DFT results

At the r²SCAN level, tetragonal PtPdNi2Si2 (space group P4mm, tetragonal) (+0.8% uniaxial strain along [001]) shows a mean transverse strain of -0.280 %.
According to r²SCAN, CdMg3S4 (space group Pmm2) has a density of 2.791 g/cm³, a mean distance to the nearest neighbour of 2.461 Å, a lattice constant a of 4.044 Å, a lattice constant b of 8.085 Å, a lattice constant c of 5.706 Å and a mean distance from the S site to its 4 nearest neighbours of 2.475 Å.
According to r²SCAN, tetragonal CaNi2GaSi (space group I4mm, tetragonal) has a phonon-limited resistivity at 300 K of 15.2 μΩ cm.
According to PET-OMat-S (machine-learned potential), Mn2AlGe (space group I4mm) has a lowest optical phonon at the zone centre (negative if imaginary) of 104.9 cm⁻¹.
At the GGA-PBEsol level, ScAl2CNO (space group R-3m) (+1.5% uniaxial strain along [11-20]) shows a volume of 11.2 Å³/atom.
According to WC, trigonal NaLiPdF6 (space group P312, trigonal) (remark: doubtful: it includes the strain energy of another functional's geometry) has a formation energy of -2.09 eV/atom.
According to AM05, ScZnGaAl (space group Pmmm) has a calculated band gap of 0.00 eV.
According to HSE, hexagonal YPtAl (space group P-62m, hexagonal) has a calculated band gap of 0.00 eV.
At the MACE-MPA-0+D3(BJ) (machine-learned potential) level, GaAlSe3 (space group Cmc21) shows a formation energy of -0.73 eV/atom.
At the HSE level, monoclinic ordered Ta5Mo0.5W0.5 (space group C2/m, monoclinic) (+1.5% biaxial strain in the (001) plane) shows a volume of 17.9 Å³/atom.
At the vdW-DF2 level, hexagonal Ta2WNbP4 (space group P-6m2, hexagonal) shows a volume of 16.7 Å³/atom.
According to GGA-PBEsol, orthorhombic CdSnS3 (space group Pnma, orthorhombic) has a lowest optical phonon at the zone centre (negative if imaginary) of -94.24 cm⁻¹.
At the HSE level, cubic CdRuPdIn (space group F-43m, cubic) shows an elastic constant C44 of 91.98 GPa, a Poisson's ratio (Hill average) of 0.308, a longitudinal speed of sound in a polycrystal of 4.713 km/s, a transverse speed of sound in a polycrystal of 2.483 km/s and an elastic Debye temperature of 324.0 K.
At the DD-r2SCANH level, hexagonal ordered Mg0.5Zn0.5I (space group P63/mmc, hexagonal) (on the lattice of MgHgI2) shows a calculated smallest direct gap of 3.858 eV.
According to MS2, tetragonal Ga2AlBP4 (space group P-42m, tetragonal) (on the lattice of Ga2AlBAs4) has a calculated smallest direct gap of 1.751 eV.
According to HSEsol, cubic Gd3AlC (space group Pm-3m, cubic) (-2.4% biaxial strain in the (001) plane) has a net magnetic moment of 4.24 μB/atom.
At the PET-OMat-S (machine-learned potential) level, cubic Sc3YO (space group Pm-3m, cubic) (at 0.5 GPa) (remark: without LO-TO splitting) shows a highest zone-center phonon frequency of 250 cm-1.
At the PET-OMAD-S (machine-learned potential) level, orthorhombic SrCaMgAsSb (space group Cmc21, orthorhombic) shows a lowest optical phonon at the zone centre (negative if imaginary) of 58.22 cm⁻¹, a mean lattice thermal conductivity at 300 K of 2.018 W/(m K) and a mean lattice thermal conductivity at 300 K with a single isotope of each element of 2.031 W/(m K).
At the r²SCAN level, η-AuSn4 (space group Ccce, orthorhombic) (remark: without LO-TO splitting) shows a highest zone-center phonon frequency of 136 cm-1.
At the LDA level, hexagonal LaPt3Al2 (space group P6/mmm, hexagonal) (+2.25% shear strain between [0001] and [11-20]) shows a calculated band gap of 0.00 eV.
According to r2SCAN+D3(BJ), monoclinic ordered Al2S2Te0.5Se0.5 (space group Cm, monoclinic) (-4.5% biaxial strain in the (100) plane) has a lattice constant b of 3.452 Å, a lattice constant c of 5.796 Å, a density of 3.401 g/cm³, a mean distance to the nearest neighbour of 2.274 Å, a shortest distance from S to its first shell of neighbours of 2.174 Å and a longest distance from S to its first shell of neighbours of 2.375 Å.
According to r²SCAN, Al3PAsSb (space group P3m1) has a lowest optical phonon at the zone centre (negative if imaginary) of 59.03 cm⁻¹, a mean lattice thermal conductivity at 300 K of 37.63 W/(m K), a lattice thermal conductivity across the c axis at 300 K of 43.26 W/(m K), a lattice thermal conductivity along the c axis at 300 K of 26.39 W/(m K) and a mean lattice thermal conductivity at 300 K with a single isotope of each element of 38.32 W/(m K).
At the AM05+SOC level, hexagonal LaAlSn (space group P-6m2, hexagonal) (remark: doubtful) shows a mean Fermi velocity of 3.898 10⁵ m/s.
At the r²SCAN level, monoclinic InGaSTe2 (space group Cc, monoclinic) shows a static dielectric constant of 11.4.